| Formula | Symmetry | System | Functional | Remark | ΔEf [eV] |
|---|---|---|---|---|---|
| SrMoF6 | P312 | neutral F interstitial, 24-atom cell, from the pure elements | PBEsol | - | -3.01 |
| rhombohedral In6ReO12 | R-3 | neutral copper at an interstitial site, 38-atom simulation cell, with respect to the elemental phases | r²SCAN+rVV10 | doubtful: it includes the strain energy of another functional's geometry | 2.39 |
| monoclinic Pb2SnS2Se | Pm | neutral lead vacancy defect (site 3 of 4), 24-atom simulation cell, with respect to the elemental phases | r²SCAN+rVV10 | - | 1.77 |
| monoclinic Sc2HfNiCu2Al3 | Cm | neutral nickel-on-copper antisite, 27-atom simulation cell, with respect to the elemental phases | PBEsol | - | -0.63 |